First-principles data

DFT (r2SCAN) predicts that V2Al5Ge (P-4m2, tetragonal) has a formation enthalpy of -0.2 eV per atom.

DFT (r2SCAN) predicts that LiTi2CO2 (P63/mmc, hexagonal) has a formation enthalpy of -2.2 eV per atom.

DFT (r2SCAN) predicts that Mg15Pt16 (P4/mmm, tetragonal) (spin polarization neglected) has a formation enthalpy of -0.9 eV per atom.

DFT-PBEsol gives Ni2GeSi (P21/m) a formation enthalpy of -0.5 eV per atom.

hybrid DFT (HSE06) gives ZnGaAl2SiN5 (P21, monoclinic) a formation enthalpy of -1.1 eV per atom.

DFT (r2SCAN) predicts that ReCoAlSi (F-43m, cubic) has a formation enthalpy of -0.3 eV per atom.

hybrid DFT (HSE06) gives Cu2ThTi2O7 (Cmcm, orthorhombic) a formation enthalpy of -2.6 eV per atom.

r2SCAN+U gives PdTiCl6 (I4122, tetragonal) a formation enthalpy of -1.3 eV per atom.

DFT (r2SCAN) gives Ba6Mg21Al2 (I4/mmm, tetragonal) a formation enthalpy of -0.1 eV per atom.

DFT (r2SCAN) predicts that Ti10Sn2C9 (P-3m1, trigonal) has a formation enthalpy of -0.9 eV per atom.

DFT (r2SCAN) predicts that Mg5Ta4O15 (P1, triclinic) has a formation enthalpy of -3.0 eV per atom.

r2SCAN+U gives HfV3O9 (Cc) a formation enthalpy of -2.7 eV per atom.

DFT (r2SCAN) predicts that NaCa3CoO6 (C2/c, monoclinic) has a formation enthalpy of -2.3 eV per atom.

r2SCAN+rVV10 gives NaNb4W2Bi (P4/nmm, tetragonal) a formation enthalpy of 0.0 eV per atom.

optB86b-vdW predicts that Ru11BrClO47 (P1, triclinic) has a formation enthalpy of -0.7 eV per atom.

r2SCAN+rVV10 predicts that RbKSbOF5 (Cm) has a formation enthalpy of -2.7 eV per atom.

r2SCAN+rVV10 gives BaNd2S4 (Pnma, orthorhombic) a formation enthalpy of -2.5 eV per atom.

DFT (r2SCAN) gives Ba9W7O27 (R-3m, rhombohedral) a formation enthalpy of -2.8 eV per atom.

DFT (r2SCAN) gives Ta2O5 (P42/mmc, tetragonal) a formation enthalpy of -3.1 eV per atom. When Ta2O5 (phase not stated) is measured, the formation enthalpy is -2090 kJ/mol (298 K).

r2SCAN+rVV10 predicts that KIr3B2 (P-3c1) has a formation enthalpy of 0.2 eV per atom.

r2SCAN+rVV10 gives VO2(OH)·H2O (Pc, monoclinic) a formation enthalpy of -1.7 eV per atom.

r2SCAN+rVV10 gives Hf3SiS8 (C2/m, monoclinic) a formation enthalpy of -1.5 eV per atom.

DFT (r2SCAN) predicts that CaMgGa4Te8 (P-4) has a formation enthalpy of -0.7 eV per atom.

DFT (r2SCAN) gives Ca8Mn15CoP16 (P1, triclinic) a formation enthalpy of -1.0 eV per atom.

r2SCAN+rVV10 predicts that Ba3SnO (Imma, orthorhombic) has a formation enthalpy of -1.7 eV per atom.

DFT (r2SCAN) predicts that LuSc4RhPd3Cu (P4/nmm, tetragonal) has a formation enthalpy of -0.8 eV per atom.

r2SCANh gives Al32As31I (P-43m, cubic) a formation enthalpy of -0.6 eV per atom.

r2SCAN+rVV10 predicts that Cs2RuRh3Sb4 (C222, orthorhombic) has a formation enthalpy of -0.5 eV per atom.

DFT (r2SCAN) predicts that NaV6O15 (P-1, triclinic) has a formation enthalpy of -2.5 eV per atom. Experiment gives NaV6O15 (C2/m) a formation enthalpy of -1200 kcal/mol (298 K).

r2SCAN+U predicts that CuCrO4 (Cmcm) has a formation enthalpy of -1.4 eV per atom.

r2SCAN+rVV10 predicts that LaZn2AlSi (Imm2, orthorhombic) has a formation enthalpy of -0.5 eV per atom.

r2SCAN+rVV10 predicts that KPrSe2 (R-3m, rhombohedral) has a formation enthalpy of -2.0 eV per atom.